bare TiC(100) surface, reaction SiMe3(NMe2) → C5H14NSi* + H* (by C-H scission; SiMe3(NMe2) = (dimethylamino)trimethylsilane), slab cell with a surface area of 1.21 nm² | optB88-vdW//r2SCAN+rVV10 (remark: r2SCAN+rVV10 missed its lab check on barriers) | E$_{TS}$ − E$_{IS}$, with the adsorbed state as initial state (IS) 1.12 eV | transition-state energy relative to the separated reactants 0.02 eV
H/Si(100)-(2×1) at one H per dimer atom, reaction SnCl4 → SnCl3* + Cl* (opening one of the surface's Si-Si bonds), slab cell with a surface area of 1.18 nm² | HSE06-D3(BJ)//r2SCAN+rVV10 (remark: r2SCAN+rVV10 missed its lab check on barriers; other bonds change too) | E$_{TS}$ − E$_{IS}$, with the adsorbed state as initial state (IS) 1.30 eV | transition-state energy relative to the separated reactants 0.73 eV
α-cristobalite SiO2(101) with 4.9 single silanols per nm², reaction O-Sn(NMe2)3* + OH → O-Sn(NMe2)2(NMeCH2)* + H2O (hydrogen abstraction by a radical; following O-H* + Sn(NMe2)4 → O-Sn(NMe2)3* + HNMe2; the grafted Sn is bonded to one O of the surface), 1.63 nm² cell | ωB97M-V//r2SCAN+rVV10 (remark: not checked against measurements; depends on whether the radical takes a hydrogen bond; the surface has already gained unpaired spins) | surface reaction barrier from the adsorbed reactant, E$_{act}$ 0.80 eV | overall energy barrier including desorption (largest rise from any state to a later one) 0.80 eV
otherwise clean Si(001)-2×1, reaction SiH2* → SiH* + H* (decomposition of an adsorbed fragment; the group's H moves to a surface Si atom that is two bonds from its site) bridging the two atoms of one dimer (Si and Ge), 2.36 nm² cell | HSE06-D3(BJ)//r2SCAN+rVV10 (remark: r2SCAN+rVV10 missed its lab check on barriers; the path was followed in a higher electronic state) | reaction barrier 1.16 eV | activation energy for the back reaction 1.08 eV
amorphous Si$_3$N$_4$ surface with 4.3 NH$_2$ nm⁻² and 4.3 NH nm⁻², reaction [C11H19O2]* + MoCl5 → Cl* + [C11H19O2]MoCl4 at a full inhibitor layer of 2,2,6,6-tetramethyl-3,5-heptanedione (enol) (bound by Hthd + NH2* → C11H19O2* + NH3; 1.7 per nm²), slab cell with a surface area of 1.16 nm² | HSE06-D3(BJ)//r2SCAN+rVV10 (remark: not checked against measurements; a structure isn't fully relaxed; from a constrained structure, not a true saddle; its edge-sharing tetrahedra may be unusually reactive; its electronic state is in doubt; one patch of a glass that a learned potential made; the slab has a lower form) | E$_{TS}$ − E$_{IS}$, with the adsorbed state as initial state (IS) 5.20 eV
clean W(110), reaction C4H11OSi* → CH3* + C3H8OSi* at a full inhibitor layer of methoxytrimethylsilane (bound by SiMe3(OMe) → SiC4H11O* + ½ H2; 2.7 per nm²), slab cell with a surface area of 1.48 nm² | optB88-vdW//r2SCAN+rVV10 (remark: r2SCAN+rVV10 missed its lab check on layers' densities and losses; other bonds change too; some of the layer's molecules broke further as it was packed) | activation energy barrier 1.11 eV
fluorinated α-Al2O3(0001), with 15.3 F per nm², ligand transfer F* + BCl3 → Cl* + BFCl2, which hands Cl to a top Al atom (originally bonded to 3 O and 3 F; already with 2 Cl in place of as many F), 1.37 nm² cell | RPBE//r2SCAN+rVV10 (remark: r2SCAN+rVV10 missed its lab check on barriers; a lower path may exist; a surface atom is also pulled from its site; this method's largest rise lies between other states) | forward activation barrier starting from the adsorbed reactant 0.41 eV | transition-state energy relative to the separated reactants 0.61 eV | backward barrier from the adsorbed product state 0.57 eV | overall barrier including desorption (largest rise from any state to a later one) 1.60 eV
Ge(100)-(2×1), with one H on each dimer atom, reaction Ge2H6 → GeH2(GeH3)* + H*, 1.28 nm² cell | optB88-vdW//r2SCAN+rVV10 (remark: r2SCAN+rVV10 missed its lab check on barriers) | E$_{TS}$ − E$_{IS}$, with the adsorbed state as initial state (IS) 1.65 eV | transition-state energy relative to the separated reactants 1.18 eV